Calculated properties

Q: What does r²SCAN give for a Sb dopant on a W site (site 2 of 2) in NbW₂MoSe₈ in P3m1, #156 (on 1 of 8 sublattice sites) (remark: doubtful)?
A: The density of states within about 0.4 eV of the Fermi level is 0.277 states/eV per atom.

Task: estimate the SevenNet-l3i5+D3(BJ) (machine-learned potential) result for ZrO2 in Pca21.
Answer: formation energy -3.4 eV/atom
Experimentally, ZrO2 (monoclinic, P21/c) has a formation enthalpy of -3.8 eV/atom (298 K).

Task: estimate the r²SCAN result for an Al dopant on a Ge site in CaHgGeSe₃ in P6̄, #174 (on 1 of 6 sublattice sites).
Answer: lattice constant a 7.064 Å, lattice constant c 4.288 Å, mean distance from the doped site to its 3 nearest neighbours 2.288 Å and change in volume per atom -1.979 %

Q: What does LDA give for a two-dimensional (2D) nanosheet of CeZrO₂S₂ in R3m, #160 (1-layer)?
A: The formation energy is -2.7 eV/atom.

Q: What does r2SCAN+D3(BJ) give for the (001) surface of stishovite (silica) in P4₂/mnm, #136 (slab thickness = 6.7 Å)?
A: The ionization energy is 7.1 eV.
Measurements on SiO2 (amorphous) find an ionisation energy of 9.4 eV.

Q: What does HSE06@PBE give for the MgHgTe₂(112̄0) surface in R3m, #160 (slab thickness = 6.9 Å)?
A: The theoretical band gap is 2.0 eV.

Task: estimate the LDA result for MnGaSn in P4/nmm.
Answer: theoretical band gap 0.0 eV

Q: What does PBE give for a two-dimensional (2D) nanosheet of chromium(III) chloride?
A: The ionization energy is 6.5 eV.